First-principles data

ordered Sn₀.₅Ge₀.₁₂₅Si₀.₃₇₅ [Pmm2], ε_biax = +2.4% in the (010) plane; PET-OMat-S (machine-learned potential); energy relative to the unstrained structure: 10.28 meV atom⁻¹; mean biaxial stress (tension positive): 2.390 GPa